Computed values

| compound | case | theory | remark | result |
|---|---|---|---|---|
| Ge(100)-(2×1), with one H on each dimer atom | reaction MoCl5 → MoCl4* + Cl*, 1.28 nm² cell | optB88-vdW//r2SCAN+rVV10 | not checked against measurements | reaction energy (from the separated reactants to the adsorbed products, with the surface annealed) -1.07 eV |
| low-cristobalite SiO2(101) carrying 4.9 single (non-geminal) silanols per nm² | HfCl4 adsorbed on a full inhibitor layer of (dimethylamino)trimethylsilane (bound by SiMe3(NMe2) + H* → SiC3H9* + C2H7N; 2.5 per nm²), 1.63 nm² supercell | transition-state theory on ωB97M-V//r2SCAN+rVV10 | not checked against measurements; with estimated vibrations | log10 of the rate constant of molecular desorption in s⁻¹ (150 °C) 12.7 |
| bare molybdenum(110) | reaction Mo(cht)(CO)3 → Mo(cht)(CO)2* + CO* (Mo(cht)(CO)3 = tricarbonyl(cycloheptatriene)molybdenum) at a full inhibitor layer of aniline (bound by aniline → C6H6N* + ½ H2; 2.6 per nm²), lateral cell area 1.54 nm², under 10 Pa of gas | transition-state theory on rev-vdW-DF2//r2SCAN+rVV10 | not checked against measurements; from a constrained structure, not a true saddle; the top is only an upper limit; the top may be a constrained point on the way into the layer; with estimated vibrations | log10 of the reverse rate constant in s⁻¹ (250 °C) -9.2; log10 of the reaction probability per collision (250 °C) -28.0 |
| amorphous Al2O3 with 7.2×10¹⁴ OH/cm² | reaction [C5H7O2]* + MoO2Cl2 → Cl* + [C5H7O2]MoO2Cl* at a full inhibitor layer of acetylacetone (enol) (bound by Hacac + OH* → C5H7O2* + H2O; 3.6 per nm²), less one molecule per cell,, lateral cell area 1.11 nm², under 10 Pa of gas | transition-state theory on rev-vdW-DF2//r2SCAN+rVV10 | not checked against measurements; a surface atom is drawn up, over an unknown barrier; from a constrained structure, not a true saddle; one patch of a glass that a learned potential made; the slab has a lower form; the top may be a constrained point on the way into the layer; with estimated vibrations | log10 of the rate constant of the reaction from the adsorbed state in s⁻¹ (400 °C) 6.9 |
| amorphous HfO2 with 6.7 OH per nm² | HfCl4 adsorbed on a full inhibitor layer of octylphosphonic acid (bound by OctPO3H2 + OH* → PC8H17O3* + H* + H2O; 5.0 per nm²), 1.19 nm² cell, gas at 10 Pa | transition-state theory on rev-vdW-DF2//r2SCAN+rVV10 | not checked against measurements; one patch of a glass that a learned potential made; the reference layer relaxed to a lower form; with estimated vibrations | log10 of the equilibrium fractional coverage by the intact molecule, ignoring reactions (250 °C) -10.4 |
| amorphous WO3 with 4.1 OH per nm² (a model of tungsten's native oxide), carrying the product of O-H* + Mo(NtBu)2(NMe2)2 → O-Mo(NtBu)2(NMe2)* + HNMe2 | H2 adsorbed, 1.46 nm² supercell | transition-state theory on rev-vdW-DF2//r2SCAN+rVV10 | not checked against measurements; one patch of a glass that a learned potential made; the precursor's own reaction is doubtful | log10 of the rate constant of molecular desorption in s⁻¹ (350 °C) 13.1; log10 of the rate constant of molecular desorption in s⁻¹ (450 °C) 13.1 |
| TiN (100), bare | reaction Ru(tmm)(CO)3 → Ru(tmm)(CO)2* + CO* (Ru(tmm)(CO)3 = tricarbonyl(trimethylenemethane)ruthenium) at a full inhibitor layer of pinacolborane (bound by HBpin → HBpin*; 2.2 per nm²), less one molecule per cell,, lateral cell area 1.78 nm², under 10 Pa of gas | transition-state theory on rev-vdW-DF2//r2SCAN+rVV10 | not checked against measurements; an unconfirmed saddle; its electronic state is in doubt; the inhibitors move aside, over an unknown barrier; the product can fall back, so it assumes a further step that takes 1 s; with estimated vibrations | log10 of the net rate per site in s⁻¹, ignoring competing reactions (150 °C) 1.0; log10 of the net rate per site in s⁻¹, ignoring competing reactions (250 °C) -1.8; log10 of the net rate per site in s⁻¹, ignoring competing reactions (350 °C) -3.7 |
| bare tungsten(110) | WF6 adsorbed on a full inhibitor layer of acetylacetone (enol) (bound by Hacac → C5H7O2* + ½ H2; 2.7 per nm²), less one molecule per cell,, lateral cell area 1.48 nm², under 10 Pa of gas | transition-state theory on rev-vdW-DF2//r2SCAN+rVV10 | not checked against measurements; with estimated vibrations | log10 of the equilibrium fractional coverage by the intact molecule, ignoring reactions (400 °C) 0.0 |